{"formula": "anti-K2NiF4-type Ba4Bi2O", "case": "n-type carriers", "xc": "r2SCAN with spin–orbit coupling", "remark": "The undoped crystal's own electrons and holes change the coefficient by 10 μV/K or more up to 10¹⁸ per cm³ at 600 K and up to 10¹⁹ at 900 K, and the second set's often at heavier doping and lower temperature too. Those values hang on the gap, and on giving electrons and holes the same relaxation time. r2SCAN usually makes a gap too narrow. HSE06 gives these bands a gap of 0.48 eV", "S at carrier concentration 1e+18 cm⁻³ and T = 600 K [μV/K]": -288, "S at carrier concentration 1e+19 cm⁻³ and T = 600 K [μV/K]": -220, "S at carrier concentration 1e+20 cm⁻³ and T = 600 K [μV/K]": -90}
{"formula": "bismuth indium sulfide (Bi3InS6)", "sg": "R3m, rhombohedral", "case": "n-type carriers", "xc": "HSE06 with spin–orbit coupling", "S at carrier concentration 1e+18 cm⁻³ and T = 600 K [μV/K]": -441, "S at carrier concentration 1e+19 cm⁻³ and T = 600 K [μV/K]": -245, "S at carrier concentration 1e+20 cm⁻³ and T = 600 K [μV/K]": -74}
{"formula": "alpha-SrTa2O6", "case": "valence-band holes", "xc": "r2SCAN with spin–orbit coupling", "remark": "The holes are so heavy that they may hop rather than move in bands, which the calculation assumes", "S at carrier concentration 1e+18 cm⁻³ and T = 600 K [μV/K]": 827, "S at carrier concentration 1e+19 cm⁻³ and T = 600 K [μV/K]": 629, "S at carrier concentration 1e+20 cm⁻³ and T = 600 K [μV/K]": 430, "S at carrier concentration 1e+21 cm⁻³ and T = 600 K [μV/K]": 231}
{"formula": "ordered Hf0.25Ti0.75O2", "sg": "P-1, triclinic", "case": "valence-band holes", "xc": "HSE06 with spin–orbit coupling", "S at carrier concentration 1e+18 cm⁻³ and T = 600 K [μV/K]": 752, "S at carrier concentration 1e+19 cm⁻³ and T = 600 K [μV/K]": 554, "S at carrier concentration 1e+20 cm⁻³ and T = 600 K [μV/K]": 358, "S at carrier concentration 1e+21 cm⁻³ and T = 600 K [μV/K]": 172}